Simulation summary

[HSE06 (relaxed in HSE06)] self-trapped holes (a peroxide at charge +2) in amorphous InGaZnO4 of low density (5.53 g/cm³), on atoms within a few Å of an O site at the top of the valence band, originally bonded to Ga at 1.84 Å, Zn at 1.87 Å, Zn at 1.91 Å (remark: a learned potential made the glass; not checked against measurements, and a related check on crystals missed; one site in one model; the glass itself moved as HSE06 relaxed it): effective correlation energy U = -0.47 eV